DFT results

compound	system	theory	remark	energy of the transition state less that on the clean surface, both relative to the gas [eV]
reaction Ni(Me-amd)* → Ni* + Me-amd* on Al/Ni-terminated NiAl(110) precovered with 4.3 CN per nm²	0.94 nm² cell, Me-amd: N,N'-dimethylacetamidinate	optB88-vdW//rev-vdW-DF2	the same calculation in rev-vdW-DF2 missed its lab check on clean surfaces' barriers; the saddle has no imaginary mode on a rigid slab; the layer rearranges into a higher form than its reference, and a lower one may exist; the search may have missed a lower arrangement of the layer	-0.96